Calculated properties

Compound; Space group; Case; Functional; Bulk modulus [GPa]
TaAgCu4; F-43m; at the lattice parameters of TaRhCu4; GGA-PBEsol; 230
Co4AgCu; Amm2; -; GGA-PBEsol; 189
Ti6CuGa2; P-62m; -; MACE-MPA-0 (machine-learned potential); 111
Sc3Ti3Rh4In6; Amm2; -; MACE-MPA-0 (machine-learned potential); 101